Computed values

Within r2SCAN molecular dynamics, one impact of a neutral 14.3 eV Xe atom on Pt(111) without adsorbates (angle to normal: 45°, impact parameters: 1.61 Å and 0.84 Å (two top-layer Pt atoms), slab temperature: 0 K) (remark: one trajectory, not a mean) is found to have a kinetic energy of all atoms neither sputtered nor reflected at the end of the run (341 fs) of 2.21 eV, a final ΔE_pot (t = 341 fs) of 1.74 eV and an energy transferred to the surrounding solid, modelled by damping, over the full 341 fs trajectory of 0.74 eV.